First-principles data

Compound & Space group & Case & Theory & Calculated bandgap energy [eV] \\
\hline
trigonal MgCd$_2$S$_2$Te & P3m1, #156 & +4.5% biaxial strain in the (0001) plane, other dimensions held & TASK & 1.72 \\